{"compound": "CrMnF6", "space_group": "R-3, #148", "method": "r²SCAN", "D(E) averaged from about 0.2 eV below to about 0.2 eV above EF [states/eV per atom]": 0.509, "electron spin polarization in an energy window around EF [%]": 100, "largest single-site spin moment (m_max) [Bohr magnetons]": 3.486}
{"compound": "ZrPd2Al", "space_group": "P63/mmc, #194", "method": "PET-OMAD-S (machine-learned potential)", "bulk modulus B0 [GPa]": 145}
{"compound": "Mn2O3 (dimanganese trioxide)", "space_group": "R-3, #148", "system": "(0001) plane strained biaxially by -3%, remaining dimensions unchanged", "method": "LDA", "calculated band gap [eV]": 0.00, "lab value": "unstrained Mn2O3 (ζ, perovskite, P-1): band gap 0.45 eV (direct)"}
{"compound": "YPt2B2", "space_group": "Fddd, #70", "method": "MACE-MPA-0 (machine-learned potential)", "remark": "doubtful: it relaxed to a cell whose proportions differ from the given one's by over 8%; without LO-TO splitting", "highest phonon wavenumber at q = 0 (without LO–TO splitting) [cm⁻¹]": 649}
{"compound": "CsMnSb", "space_group": "P4/nmm", "method": "r²SCAN+rVV10", "magnetic moment per atom [Bohr magnetons per atom]": 0.00}
{"compound": "cubic niobium stannide", "method": "r²SCAN", "lattice constant a [Å]": 5.303, "crystal density [g/cc]": 8.853, "average nearest-neighbour interatomic distance [Å]": 2.730, "d_min(Nb–first shell) [Å]": 2.651, "maximum first-shell bond length around niobium [Å]": 3.247, "lab value": "a = 5.289 Å (Cr3Si type, 75.1 at.% Nb), density 8.92 g/cm³ (Cr3Si type, from X-ray cell, X-ray density)"}
{"compound": "Rb4TaNb3N8", "space_group": "P-4, #81", "method": "HSE06", "calculated minimum direct band gap [eV]": 3.002, "median of the energy distribution of optical transitions [eV]": 6.021}
{"compound": "TaNb2VN4", "space_group": "Pmm2, #25", "system": "under 9 GPa", "method": "GGA-PBEsol", "remark": "without LO-TO splitting", "highest phonon wavenumber at q = 0 (without LO–TO splitting) [cm⁻¹]": 687}
{"compound": "SnAg3Au3In5", "space_group": "P3m1, #156", "method": "r²SCAN", "remark": "doubtful: the k-mesh, or the interpolation on it, may be too coarse", "lattice constant a [Å]": 5.717, "unit cell dimension c [Å]": 9.630}
{"compound": "NaLaNiCuAs2", "space_group": "P-6m2, #187", "system": "-1.6% (0001) biaxial strain", "method": "GGA-PBEsol", "D(E) averaged from about 0.4 eV below to about 0.4 eV above EF [states/eV per atom]": 0.492, "energy relative to the unstrained structure [meV per atom]": 6.835, "average in-plane stress (tensile positive) [GPa]": -3.521}
{"compound": "dimorphite (tetraarsenic trisulfide)", "system": "under 1.5 GPa", "method": "N12", "calculated minimum direct band gap [eV]": 1.755}
{"compound": "CdMnSe2", "space_group": "Cm, #8", "method": "mBJ", "magnetic moment per atom [Bohr magnetons per atom]": 0.00}
{"compound": "Ga2STe2", "space_group": "Imm2, #44", "system": "+1.5% (100) biaxial strain", "method": "optB88-vdW", "reciprocal of the direction-averaged inverse hole effective mass [m_0]": 0.441}
{"compound": "MgCuO2", "space_group": "Cmme, #67", "method": "r²SCAN", "D(E) averaged from about 0.4 eV below to about 0.4 eV above EF [states/eV per atom]": 0.276}
{"compound": "BaYSe2Cl", "space_group": "P4/mmm, #123", "method": "mBEEF", "calculated minimum direct band gap [eV]": 2.512}
{"compound": "Ge8Bi2AsP3", "space_group": "Pm, #6", "method": "HSEsol+SOC", "D(E) averaged from about 0.4 eV below to about 0.4 eV above EF [states/eV per atom]": 0.301}
{"compound": "RhNiCu5", "space_group": "Cm, #8", "method": "GGA-PBEsol", "mean bond length between the Rh site and its 12 nearest neighbours [Å]": 2.571}
{"compound": "Ir2PtMn", "space_group": "Pmmm", "method": "MACE-MPA-0 (machine-learned potential)", "atomic volume [A^3/atom]": 14.3}
{"compound": "Rb3CrTe4", "space_group": "I-43m, #217", "system": "-0.5% (001) biaxial strain", "method": "SOGGA", "D(E) averaged from about 0.2 eV below to about 0.2 eV above EF [states/eV per atom]": 0.511, "electron spin polarization in an energy window around EF [%]": 99.82, "largest single-site spin moment (m_max) [Bohr magnetons]": 1.409, "energy relative to the unstrained structure [meV per atom]": 0.186, "average in-plane stress (tensile positive) [GPa]": -0.148}
{"compound": "SrYNaSe3", "space_group": "Cmcm, #63", "method": "r²SCAN", "reciprocal of the direction-averaged inverse hole effective mass [m_0]": 0.578}
{"compound": "brownmillerite barium indate", "system": "+1% (001) biaxial strain", "method": "GGA-PBEsol", "remark": "doubtful", "reciprocal of the direction-averaged inverse hole effective mass [m_0]": 0.720}
{"compound": "Ni2Ru2Al5Si3", "space_group": "Fmm2, #42", "method": "PET-OMat-S (machine-learned potential)", "atomic volume [A^3/atom]": 15.2}
{"compound": "Hf3TiP4", "space_group": "P3m1, #156", "method": "GGA-PBEsol", "ΔEf [eV per atom]": -1.34}
{"compound": "TiMnPtZn", "space_group": "I-4m2, #119", "method": "HSE06", "remark": "doubtful: it includes the strain energy of another functional's geometry", "ΔEf [eV per atom]": -0.53}